Calculated properties

Compound; Space group; Case; experiment; Functional; Theoretical band gap [eV]
CaCu5-type LaNi5; -; +1.6% biaxial strain parallel to (0001); unstrained LaNi5 (Haucke compound, P6/mmm): band gap = 0 eV (a metal, no gap); PBEsol; 0.0
Ti2Se3Te; P3m1; +1% biaxial strain in the (0001) plane; -; PBE+D3(BJ); 0.0
ordered Ge0.5Sn0.5S2; -; isolated sheet; -; PBE; 1.0
Cl2 Cs2 F4 Si1; I4/mmm, no. 139; +1% biaxial strain parallel to (110); -; HSE06@PBE; 7.0
Pt1 Te4 Ti1; P2/m, no. 10; P = 6 GPa; -; PBE+D3(BJ); 0.0
Ge1 S1 Se1; -; isolated sheet; -; HSE06@PBE; 0.7
Os1 P1 Ti1; P-62m, no. 189; -1% biaxial strain parallel to (10-10); unstrained Os1 P1 Ti1 (C22 (Fe2P type), P-62m): band gap = 0 eV (a metal, no gap); r²SCAN; 0.0
SrCaF4; R-3m; +3% biaxial strain in the (0001) plane; -; B3LYP; 9.2